Calculated properties

Crystal, System, Theory, Remark, Minimum interatomic distance between O of the adsorbed molecule and Hf of the substrate surface [Å], Minimum interatomic distance between H of the adsorbed molecule and O of the substrate surface [Å], net charge of the adsorbed molecule by Bader charge analysis [e]
non-crystalline HfO2 with 6.7 surface OH groups per square nanometer, "H2O adsorbed on a full inhibitor layer of methanesulfonic acid (bound by MeSO3H + OH* → CH3SO3* + H2O; 4.2 per nm²), 1.19 nm² periodic slab model", r²SCAN+rVV10, one patch of a glass that a learned potential made, 2.28, 1.87, 0.01